DFT results

Compound  Space group  Functional  E_f [eV/atom]
ordered Ga0.2Al0.8As  R3m  GAM  0.06